When a 5-layer stack of MoS2 in AbA BcB CbC AcA CaC stacking (registry given bottom first, anions in caps) is calculated with LDA (remark: not checked against measurements), the valence band edge E_v relative to the vacuum above the top surface is -5.374 eV and the conduction band edge E_c relative to the vacuum level on the upper side is -4.576 eV.

When a 5-layer stack of WS2 in AbA BcB CaC AcA BaB stacking (registry given bottom first, anions in caps) is calculated with rev-vdW-DF2 (remark: not checked against measurements), the valence band edge E_v relative to the vacuum above the top surface is -5.322 eV and the conduction band edge E_c relative to the vacuum level on the upper side is -4.254 eV.

When a 4-layer stack of WSe2 in AbA BcB CbC BcB stacking (sites lettered from the bottom, anions in capitals) is calculated with HSE06 on r2SCAN+rVV10 geometries (remark: not checked against measurements), the VBM at Γ relative to the vacuum level above is -5.264 eV, the layer-projected weight of the valence band maximum (VBM) on layer 1 from the bottom is 8 %, the layer-projected weight of the valence band maximum (VBM) on layer 2 from the bottom is 39 %, the layer-projected weight of the valence band maximum (VBM) on layer 3 from the bottom is 42 %, the layer-projected weight of the valence band maximum (VBM) on layer 4 from the bottom is 11 % and the conduction band minimum at 0.53 of the way along Γ–K relative to the top vacuum level is -3.607 eV.

We ran rev-vdW-DF2 on a 5-layer stack of BN in Ab Ca Ab Bc Ca stacking (sites lettered from the bottom, anions in capitals) (remark: not checked against measurements) and found that its valence band edge E_v relative to the vacuum above the top surface is -5.669 eV and its conduction band edge E_c relative to the vacuum level on the upper side is -1.598 eV.